Calculated properties

| Crystal | Space group | Functional | Result | lab value |
|---|---|---|---|---|
| NbAu2(001) surface | I4/mmm, tetragonal | r²SCAN | WF 4.35 eV | - |
| K2PaTaO6 | Fm-3m, cubic | r²SCAN | energy gain on self-trapping of an excess electron 0.96 eV; self-trapped electron level depth 1.82 eV; electron self-trapping energy at a metal or metalloid site 0.96 eV | - |
| In4TeSe3 | P3m1 | r2SCAN+rVV10 | net spin moment 0.00 μB per atom | - |
| MgC2 | P42/mnm | r²SCAN | ΔHf 0.31 eV per atom | formation enthalpy = 87.864 kJ/mol (298 K) |